Simulation summary

r²SCAN+rVV10 run on clean (10-10) surface of AlN, reaction C3H8(g) → CH(CH3)2* + H* (dissociative adsorption; CH(CH3)2 goes to the Al atom and H to the N atom) at two bonded surface atoms (bare Al and bare N), surface cell area 1.23 nm² finished: zero-point energy correction to the activation energy from the adsorbed state = -0.13 eV, zero-point vibrational energy (ZPVE) correction to the TS energy, relative to the separated reactants = -0.10 eV, ZPE contribution to the adsorption energy of the precursor state before reaction = 0.04 eV, ΔE_ZPE of the product state, referenced to the separated reactants = 0.01 eV
one-shot HSE06 on r²SCAN+rVV10 orbitals and geometries run on free-standing Hf0.5Zr0.5O2 slab (parent phase: tetragonal P42/nmc, orientation: (100), cation layers: 8), indexed with a = 3.6 Å, b = 3.6 Å, c = 5.2 Å, alternating Hf/Zr layers, coverage of 4 H2O per 37 Å² surface cell on each side (remark: not checked against measurements; it may have no barrier to the lower form; only metastable) finished: energy above the monoclinic bulk (space group P21/c), with H2O referenced to the free molecule at 0 K = 14.4 meV per cation
harmonic transition-state theory on RPBE//rev-vdW-DF2 run on CH3CH2OH* dissociation to CH3CH2O* + H* on C6H6/Mo(110) with 1.7 C6H6 species/nm², 1.75 nm² surface supercell (remark: any barrier to entering the layer is left out) finished: log10 of the reactive sticking coefficient at 300 °C, neglecting site blocking by the layer = -6.2
DD-PBE0 on HSE06 geometries run on cubic GaAs, defect pair of a gallium-on-arsenic antisite defect and arsenic-site silicon, charge 0, spin 1/2, about C1 symmetry, nucleus: Si with 4 Ga at 2.36 to 2.45 Å, part of the defect, 4.09 Å from the atom with the most spin (remark: sensitive to the k-mesh) finished: spin-up minus spin-down electron count in the atom's Voronoi cell = 0.008 electrons